compound  symmetry  system  functional  remark  result
W5Si3  I4/mcm  antisite disorder, long-range order parameter 0.76, where 1 is ordered and 0 random  DFT-PBEsol  -  RMS atomic displacement from lattice sites 0.19 angstrom; largest principal strain against the perfect crystal at equal volume (in any cell, uncertain by up to 2 points) 1.1 %
scandium trialuminide  Pm-3m  carbon atoms inserted at random interstitial positions, c = 12.0/100 per lattice site  DFT-PBEsol  -  RMS atomic displacement from lattice sites 0.10 angstrom; largest principal strain against the perfect crystal at equal volume (in any cell, uncertain by up to 2 points) 0.7 %; average number of aluminum atoms coordinating an interstitial 4; average number of scandium atoms coordinating an interstitial 2
Pd2Si  P-62m  antisite disorder, long-range order parameter 0.76, where 1 is ordered and 0 random  DFT-PBEsol  part may come from the host's own distortion; the lattice partly rebuilt itself on relaxing; a cell changed shape, which a film might not allow; not fully relaxed  RMS atomic displacement from lattice sites 0.66 angstrom; largest principal strain against the perfect crystal at equal volume (in any cell, uncertain by up to 2 points) 7.9 %
AlIr  Pm-3m  nitrogen atoms inserted at random interstitial positions, 2.8 per 100 host lattice sites, initially placed at the site picked by a machine-learned interatomic potential  DFT-PBEsol  the interstitials may not be on their most stable site; many interstitials left their starting site  RMS atomic displacement from lattice sites 0.13 angstrom; largest principal strain against the perfect crystal at equal volume (in any cell, uncertain by up to 2 points) 1.3 %; average number of aluminum atoms coordinating an interstitial 2.9; average number of iridium atoms coordinating an interstitial 2
copper dialuminide  I4/mcm  randomly distributed Cu vacancies, 2.9 defects per 100 lattice sites, i.e. 9% of the Cu sublattice  DFT-PBEsol  -  RMS atomic displacement from lattice sites 0.05 angstrom; largest principal strain against the perfect crystal at equal volume (in any cell, uncertain by up to 2 points) 0.9 %
NiAl  Pm-3m  randomly placed interstitial C atoms, 2.8 per 100 lattice sites, begun on the site that a learned potential chose  DFT-PBEsol  the interstitials may not be on their most stable site; many interstitials left their starting site  RMS atomic displacement from lattice sites 0.11 angstrom; largest principal strain against the perfect crystal at equal volume (in any cell, uncertain by up to 2 points) 0.7 %; average number of aluminum atoms coordinating an interstitial 4; average number of nickel atoms coordinating an interstitial 2
Cu  Fm-3m  randomly placed interstitial N atoms, 12.0 per 100 lattice sites  DFT-PBEsol  -  RMS atomic displacement from lattice sites 0.12 angstrom; largest principal strain against the perfect crystal at equal volume (in any cell, uncertain by up to 2 points) 0.4 %; average number of copper atoms coordinating an interstitial 6
zirconium nitride  Fm-3m  Cl randomly substituted for N, 5.8 defects per 100 lattice sites, i.e. 12% of the N sublattice  DFT-PBEsol  -  RMS atomic displacement from lattice sites 0.15 angstrom; largest principal strain against the perfect crystal at equal volume (in any cell, uncertain by up to 2 points) 0.5 %
RuAl  Pm-3m  randomly placed Mo atoms on Al sites, 6.1 per 100 lattice sites, or 12% of the Al sites  DFT-PBEsol  -  RMS atomic displacement from lattice sites 0.03 angstrom; largest principal strain against the perfect crystal at equal volume (in any cell, uncertain by up to 2 points) 0.1 %
zirconium trialuminide  I4/mmm  randomly distributed Al vacancies, D0₂₃-type, 2.9 in every 100 lattice sites, corresponding to 4% of the aluminum sites  DFT-PBEsol  -  RMS atomic displacement from lattice sites 0.04 angstrom; largest principal strain against the perfect crystal at equal volume (in any cell, uncertain by up to 2 points) 0.4 %
Al8Mo3  C2/m  antisite mixing between the sublattices, LRO parameter 0.01, ordered = 1, random = 0  DFT-PBEsol  a cell changed shape, which a film might not allow  RMS atomic displacement from lattice sites 0.19 angstrom; largest principal strain against the perfect crystal at equal volume (in any cell, uncertain by up to 2 points) 7.6 %
aluminum  Fm-3m  nitrogen atoms inserted at random interstitial positions, c = 5.8/100 per lattice site  DFT-PBEsol  -  RMS atomic displacement from lattice sites 0.07 angstrom; largest principal strain against the perfect crystal at equal volume (in any cell, uncertain by up to 2 points) 0.4 %; average number of aluminum atoms coordinating an interstitial 4
OsAl  Pm-3m  randomly placed Os atoms on Al sites, 6.1 per 100 lattice sites, or 12% of the Al sites  DFT-PBEsol  -  RMS atomic displacement from lattice sites 0.08 angstrom; largest principal strain against the perfect crystal at equal volume (in any cell, uncertain by up to 2 points) 0.6 %
rhodium  Fm-3m  nitrogen atoms inserted at random interstitial positions, c = 2.9/100 per lattice site  DFT-PBEsol  -  RMS atomic displacement from lattice sites 0.05 angstrom; largest principal strain against the perfect crystal at equal volume (in any cell, uncertain by up to 2 points) 0.1 %; average number of rhodium atoms coordinating an interstitial 6
iridium  Fm-3m  Si randomly substituted for Ir, c = 2.9/100 per lattice site  DFT-PBEsol  -  RMS atomic displacement from lattice sites 0.03 angstrom; largest principal strain against the perfect crystal at equal volume (in any cell, uncertain by up to 2 points) 0.1 %
TaC  Fm-3m  randomly placed Cl atoms on C sites, 5.8 per 100 lattice sites, or 12% of the C sites  DFT-PBEsol  -  RMS atomic displacement from lattice sites 0.20 angstrom; largest principal strain against the perfect crystal at equal volume (in any cell, uncertain by up to 2 points) 1.1 %
IrSi  Pnma  randomly placed interstitial O atoms, 3.0 per 100 lattice sites  DFT-PBEsol  part may come from the host's own distortion  RMS atomic displacement from lattice sites 0.16 angstrom; largest principal strain against the perfect crystal at equal volume (in any cell, uncertain by up to 2 points) 2.2 %; average number of silicon atoms coordinating an interstitial 1.3; average number of iridium atoms coordinating an interstitial 3
nickel monosilicide  Pnma  antisite mixing between the sublattices, LRO parameter 0.50, ordered = 1, random = 0  DFT-PBEsol  the lattice partly rebuilt itself on relaxing; a cell changed shape, which a film might not allow  RMS atomic displacement from lattice sites 0.94 angstrom; largest principal strain against the perfect crystal at equal volume (in any cell, uncertain by up to 2 points) 15.7 %
hafnium monosilicide  Pnma  Hf randomly substituted for Si, 6.2 defects per 100 lattice sites, i.e. 12% of the Si sublattice  DFT-PBEsol  -  RMS atomic displacement from lattice sites 0.20 angstrom; largest principal strain against the perfect crystal at equal volume (in any cell, uncertain by up to 2 points) 2.7 %
ditungsten nitride  I41/amd  randomly distributed W vacancies, 12.0 defects per 100 lattice sites, i.e. 18% of the W sublattice  DFT-PBEsol  -  RMS atomic displacement from lattice sites 0.16 angstrom; largest principal strain against the perfect crystal at equal volume (in any cell, uncertain by up to 2 points) 1.7 %
NbSi2  P6222  randomly placed Si atoms on Nb sites, 3.2 per 100 lattice sites, or 10% of the Nb sites  DFT-PBEsol  many defects may have changed form on relaxing  RMS atomic displacement from lattice sites 0.13 angstrom; largest principal strain against the perfect crystal at equal volume (in any cell, uncertain by up to 2 points) 0.5 %
tantalum nitride  P-6m2  Al randomly substituted for Ta, 2.9 defects per 100 lattice sites, i.e. 6% of the Ta sublattice  DFT-PBEsol  -  RMS atomic displacement from lattice sites 0.01 angstrom; largest principal strain against the perfect crystal at equal volume (in any cell, uncertain by up to 2 points) 0.1 %
Al2Ti  Cmmm  antisite mixing between the sublattices, LRO parameter -0.01, ordered = 1, random = 0  DFT-PBEsol  -  RMS atomic displacement from lattice sites 0.12 angstrom; largest principal strain against the perfect crystal at equal volume (in any cell, uncertain by up to 2 points) 2.6 %
titanium trialuminide  I4/mmm  randomly distributed Ti vacancies, D0₂₂ structure, 3.1 defects per 100 lattice sites, i.e. 12% of the Ti sublattice  DFT-PBEsol  -  RMS atomic displacement from lattice sites 0.06 angstrom; largest principal strain against the perfect crystal at equal volume (in any cell, uncertain by up to 2 points) 0.4 %